First-principles data

Within LAK on r2SCAN geometries, a Ga atom (bonded to 4 O; 3.93 Å from the defect) at interstitial H (charge -1; as a hydroxyl; nearest metals Ga at 2.4 Å, Ga at 2.5 Å, Ga at 2.5 Å, Ga at 2.6 Å and Ga at 2.7 Å) in am-Ga2O3 (remark: such values missed their lab check; a learned potential made the glass; metals trap two of the electrons, and in HSE06 such forms are almost never as stable as charge +1; includes a lasting rearrangement of the glass) is found to have a quadrupole coupling C_Q of ⁷¹Ga of 17.7 MHz.